According to HSE06, an intact O2 molecule in the interstitial space of amorphous In–Ga–Zn oxide (In/Ga/Zn = 10/1/1) (at a site next to a void, relaxing in charge state 0 to triplet O2 with one O–In bond of 2.64 Å and the other O not bonded to any metal) (remark: a learned potential made the glass; not checked against measurements, and a related check on crystals missed; one site in one model; includes a lasting rearrangement of the glass) has a (0/2-) charge transition level below the CBM of 0.53 eV and a (-/2-) charge transition level below the CBM of 0.58 eV.
According to PBEsol, wurtzite AlN with Sb on 4.17% of the cation sites (stress-free, one quasi-random Al46Sb2N48 cell) (remark: not checked against measurements) has a unit-cell edge length a of 3.128 Å and a c-axis lattice constant of 5.054 Å.
According to r²SCAN+rVV10, wurtzite Al0.83Sc0.17N with Gd on 2.08% of the cation sites (stress-free, one quasi-random Al39Sc8GdN48 cell, single domain) has a clamped-ion contribution to the piezoelectric constant e33 of -0.50 C/m2, an e33 (internal-strain contribution) of 2.43 C/m2 and a frozen-ion elastic constant C33 of 406 GPa.
At the harmonic transition-state theory on rev-vdW-DF2 level, the splitting of an adsorbed C2H6 molecule into 2 CH3 adspecies on Cu(111) (remark: this method missed its lab check on barriers) shows a log10 k_fwd (s⁻¹) at 200 °C of -17.9, a log10 k_fwd (s⁻¹) at 300 °C of -12.8, a log10 k_fwd (s⁻¹) at 400 °C of -9.2, a common logarithm of the rate constant of the back reaction in s⁻¹ per site, at 300 °C and unit coverages of -2.3 and a log10 of the reactive sticking coefficient at 300 °C of -24.7.
According to ωB97X-D3(BJ), gaseous SOCl⁺ (singlet, cation of: chlorooxosulfur) has a zero-point energy of 0.151 eV.
At the HSE06 on r²SCAN geometries level, a Ga atom (bonded to 4 O; 3.69 Å from the defect) at an O vacancy holding two H (charge 0; as two H on metals; the missing O was bonded to 3 Ga; nearest metals Ga at 1.6 Å, Ga at 2.0 Å, Ga at 2.1 Å, Ga at 3.5 Å and Ga at 3.5 Å) in amorphous gallium-zinc oxide (5:1 Ga:Zn) (remark: such values missed their lab check; a learned potential made the glass) shows a ⁷¹Ga quadrupole coupling C_Q (eQV_zz/h) of 28.4 MHz.
According to PBEsol, CaZn5 [P6/mmm] (remark: not checked against measurements) has a ballistic conductance per unit area across the (0001) plane of 0.585 ×10¹⁵ S/m², a ballistic conductance per unit area across the (10-10) plane of 0.577 ×10¹⁵ S/m², a ballistic conductance per unit area across the (11-20) plane of 0.606 ×10¹⁵ S/m², a ballistic conductance per unit area across the (10-11) plane of 0.671 ×10¹⁵ S/m² and a ⟨G/A⟩ in the ballistic limit, averaged over all plane normals of 0.640 ×10¹⁵ S/m².
At the r²SCAN+rVV10 level, polar orthorhombic (Pca21) ZrO2 with Sc on 6.25% of the cation sites and compensating vacancies on 1.56% of the O sites (clamped to the polar phase's (111) plane at +2% biaxial strain, in its own lowest orientation, one quasi-random Zr30Sc2O63 cell) shows a cell volume normalized per cation site of 34.63 Å^3 and a σ∥ (mean in-plane stress, tensile positive) of 5.8 GPa.
At the transition-state theory on HSE06-D3(BJ)//r²SCAN+rVV10 level, the reaction [C4H12NSi]H* + Hf(NMe2)4 → [C4H12NSi]Hf(NMe2)3* + HNMe2 (Hf(NMe2)4 = tetrakis(dimethylamido)hafnium) at a full inhibitor layer of bis(dimethylamino)dimethylsilane (bound by SiMe2(NMe2)2 + 2 H* → SiC4H13N* + C2H7N; 2.0 per nm²), less one molecule per cell, on model native oxide of W: a-WO3, 4.1 OH nm⁻² (1.46 nm² supercell, gas pressure 10 Pa) (remark: not checked against measurements; one patch of a glass that a learned potential made; with estimated vibrations) shows a log10 of net reaction events per site per second at 150 °C, disregarding competing reactions of -3.7, a log10 of net reaction events per site per second at 250 °C, disregarding competing reactions of -3.8 and a log10 of net reaction events per site per second at 350 °C, disregarding competing reactions of -3.8.
According to optB88-vdW//r²SCAN+rVV10, the reaction O-H* + Mo(C6H6)2 → O-Mo(C6H6)(C6H6·H)* on β-Si3N4(0001) with 6.0 × 10¹⁴ cm⁻² OH and 6.0 × 10¹⁴ cm⁻² NH (in-plane cell area 1.50 nm²) (remark: not checked against measurements; a structure isn't fully relaxed; the slab has a lower form) has an adsorbed-product state energy with respect to the isolated reactants of -0.46 eV.
At the PBEsol level, polar orthorhombic (Pca21) ZrO2 with Lu on 12.5% of the cation sites and Ta on 12.5% of the cation sites (stress-free, one quasi-random Zr24Lu4Ta4O64 cell, uniform polarization reversal with the polar and spacer layers swapping roles) (remark: the same calculation in r2SCAN+rVV10 missed its lab check; another path to the same state is lower; real films switch at far lower fields) shows an intrinsic switching field from the maximum slope of the energy path, forward of 12.8 MV/cm and an intrinsic coercive field for backward switching, from the steepest slope of the energy path of 13.6 MV/cm.
At the r²SCAN with HSE06 band edges level, a Fe interstitial in diamond (C) (Δμi = 0 for all elements, relative to the elemental phases) (remark: a lower state may be missing; not checked against measurements) shows a formation energy with the Fermi level at midgap of 15.06 eV and a preferred defect charge q with the electron chemical potential at mid-gap of 0.00 e.